Simulation summary

We ran HISS on a Mo vacancy near the amorphous HfO2/monolayer MoS2 interface (3.0 Å inside the 1L-MoS2 from interface 1, site with 6 bonds to S) (remark: one site in one model; a metastable level in HSE06; the carrier is trapped on other atoms nearby; not converged with the cell's size; the same calculation in HSE06 missed its lab check) and found that its E_t − E_V (-1/-2, ML MoS2) is 1.55 eV.
We ran HISS on Mo_Al near the a-Al2O3/monolayer MoS2 interface (at a depth of 2.0 Å in amorphous Al2O3 from interface 1, 4-fold coordinated by O) (remark: one site in one model; includes a wider rearrangement of the stack; the defect moves or rebonds away from this site; not converged with the cell's size; an unsure charge correction; the same calculation in HSE06 missed its lab check) and found that its E_t − E_V (+3/+2, ML MoS2) is 0.18 eV.
We ran r²SCAN+rVV10 on Mo on Si's site near the interface of amorphous SiO2 on monolayer MoS2 (3.1 Å into the amorphous SiO2 from interface 2, at a site bonded to 4 O) (remark: one site in one model; one charge is only metastable; includes a wider rearrangement of the stack; the defect moves or rebonds away from this site; not converged with the cell's size; the same calculation in HSE06 missed its lab check) and found that its E_t − E_V (0/-1, ML MoS2) is 2.41 eV.